Simulation summary

| Compound | Case | Functional | Remark | Result |
|---|---|---|---|---|
| gaseous MgF(OH) | name: fluoro(hydroxo)magnesium | binary-encounter-Bethe (BEB) theory on G0W0 levels//ωB97X-D3(BJ) | this method missed its lab check | maximum total electron ionization cross section σ_max 5.77 Å² |
| gaseous As(OH)(OiPr)2 | name: hydroxydiisopropoxyarsine | binary-encounter-Bethe (BEB) theory on G0W0 levels//ωB97X-D3(BJ) | this method missed its lab check | maximum total electron ionization cross section σ_max 26.2 Å² |
| gaseous SeMe | name: methylselenium | binary-encounter-Bethe (BEB) theory on G0W0 levels//ωB97X-D3(BJ) | this method missed its lab check | maximum total electron ionization cross section σ_max 7.85 Å² |
| gaseous ReO2(OH) | name: hydroxodioxorhenium | binary-encounter-Bethe (BEB) theory on G0W0 levels//ωB97X-D3(BJ) | not checked against measurements | maximum total electron ionization cross section σ_max 9.83 Å²; E(σ_max) for electron-impact ionization 88 eV |
| gaseous ZnCl2(NHMe2) | name: dichloro(dimethylamine)zinc | binary-encounter-Bethe (BEB) theory on G0W0 levels//ωB97X-D3(BJ) | this method missed its lab check | maximum total electron ionization cross section σ_max 17.6 Å² |
| gaseous BF3(NH3) | name: amminetrifluoroboron | binary-encounter-Bethe (BEB) theory on Hartree-Fock orbitals with an ωB97M-V threshold | this method missed its lab check; its ionization threshold is unsure | maximum total electron ionization cross section σ_max 6.95 Å² |
| gaseous BeMe | name: methylberyllium | binary-encounter-Bethe (BEB) theory on G0W0 levels//ωB97X-D3(BJ) | this method missed its lab check | maximum total electron ionization cross section σ_max 5.72 Å² |
| gaseous Bi(NMe2) | name: (dimethylamido)bismuth | binary-encounter-Bethe (BEB) theory on G0W0 levels//ωB97X-D3(BJ) | this method missed its lab check; a ground state's spin is unsure | maximum total electron ionization cross section σ_max 14.2 Å² |
| gaseous Rh(acac) | name: (acetylacetonato)rhodium | binary-encounter-Bethe (BEB) theory on G0W0 levels//ωB97X-D3(BJ) | not checked against measurements; a ground state's spin is unsure; spin-contaminated | maximum total electron ionization cross section σ_max 24.6 Å²; E(σ_max) for electron-impact ionization 76 eV |
| gaseous CHBrI2 | name: bromodiiodomethane | binary-encounter-Bethe (BEB) theory on G0W0 levels//ωB97X-D3(BJ) | this method missed its lab check | maximum total electron ionization cross section σ_max 17.6 Å² |
| gaseous NbI | name: niobium monoiodide | binary-encounter-Bethe (BEB) theory on G0W0 levels//ωB97X-D3(BJ) | not checked against measurements | maximum total electron ionization cross section σ_max 13.5 Å²; E(σ_max) for electron-impact ionization 51 eV |
| gaseous Ga(CF3)3 | name: tris(trifluoromethyl)gallium | binary-encounter-Bethe (BEB) theory on G0W0 levels//ωB97X-D3(BJ) | this method missed its lab check | maximum total electron ionization cross section σ_max 17.4 Å² |